At the HSE06 on r²SCAN geometries level, a Ga atom (bonded to 4 O; to 5 O without the defect; 2.60 Å from the defect) at an O vacancy holding one H (charge -1; as H on metal; the missing O was bonded to 1 In and 2 Ga; nearest metals Ga at 1.5 Å, Zn at 1.6 Å, Zn at 2.3 Å, Ga at 2.5 Å and Ga at 3.0 Å) in amorphous InGaZnO4 (remark: such values missed their lab check; a learned potential made the glass; metals trap two of the electrons, and in HSE06 such forms are almost never as stable as charge +1) shows a quadrupole coupling C_Q of ⁷¹Ga of 30.0 MHz.

According to r²SCAN with semicore states, a Ga atom (bonded to 4 O at 1.82 to 1.85 Å) in amorphous In-Ga-Zn-O (In:Ga:Zn = 2:1:1) (defect-free, melt-quenched sample 4) (remark: such values missed their lab check; a learned potential made the glass) has a quadrupole coupling C_Q of ⁷¹Ga of -8.3 MHz.

At the LAK on r²SCAN geometries level, a Ga atom (bonded to 5 O at 1.92 to 2.06 Å) in Ga2O3 (amorphous) (defect-free, melt-quenched sample 2) (remark: such values missed their lab check; a learned potential made the glass; the sign means little, as η is near 1) shows a quadrupole coupling C_Q of ⁷¹Ga of 11.9 MHz.

At the r²SCAN level, a Ga atom (bonded to 4 O; 3.87 Å from the defect) at an O vacancy holding one H (charge -1; as H on metal; the missing O was bonded to 3 Ga; nearest metals Ga at 1.4 Å, In at 2.1 Å, Zn at 2.4 Å, Ga at 3.3 Å and Ga at 3.4 Å) in amorphous In-Ga-Zn-O (In:Ga:Zn = 1:3:2) (remark: such values missed their lab check; a learned potential made the glass; metals trap two of the electrons, and in HSE06 such forms are almost never as stable as charge +1) shows a quadrupole coupling C_Q of ⁷¹Ga of 10.9 MHz and a field-gradient asymmetry η of 0.71.

According to LAK on r²SCAN geometries, a Ga atom (bonded to 4 O; 3.14 Å from the defect) at interstitial H (charge +1; as a hydroxyl; nearest metals Ga at 2.4 Å, Ga at 2.4 Å, In at 2.9 Å, In at 3.1 Å and Ga at 3.1 Å) in amorphous In-Ga-Zn-O (In:Ga:Zn = 2:2:1) (remark: such values missed their lab check; a learned potential made the glass) has a quadrupole coupling C_Q of ⁷¹Ga of 18.4 MHz.

At the HSE06 on r²SCAN geometries level, a Ga atom (neighbours O at 1.86, 1.86 and 1.87 Å; H at 1.53 Å; nearest metal Zn at 2.88 Å; 1.53 Å from the defect) at interstitial H (charge -1; as H on metal; nearest metals Ga at 1.5 Å, Ga at 2.3 Å, Zn at 2.5 Å, Zn at 3.0 Å and Ga at 3.1 Å) in amorphous In-Ga-Zn oxide (In:Ga:Zn = 1:1:4) (remark: such values missed their lab check; a learned potential made the glass; usually not the lowest form at this charge) shows a quadrupole coupling C_Q of ⁷¹Ga of -24.5 MHz and a field-gradient asymmetry η of 0.22.

At the r²SCAN level, a Ga atom (bonded to 4 O; 2.46 Å from the defect) at an O vacancy holding two H (charge +2; as one H on metal and a hydroxyl; the missing O was bonded to 1 Ga and 3 Zn; nearest metals Ga at 1.7 Å, Zn at 2.0 Å, Zn at 2.1 Å, Zn at 2.4 Å and Ga at 3.3 Å) in amorphous In-Ga-Zn-O (In:Ga:Zn = 1:3:6) (remark: such values missed their lab check; a learned potential made the glass; includes a lasting rearrangement of the glass) shows a quadrupole coupling C_Q of ⁷¹Ga of 19.3 MHz and a field-gradient asymmetry η of 0.59.

According to r²SCAN with semicore states, a Ga atom (bonded to 4 O at 1.85 to 1.87 Å) in amorphous In-Ga-Zn-O (In:Ga:Zn = 1:2:1) (defect-free, melt-quenched sample 3) (remark: such values missed their lab check; a learned potential made the glass; the sign means little, as η is near 1) has a quadrupole coupling C_Q of ⁷¹Ga of 13.6 MHz.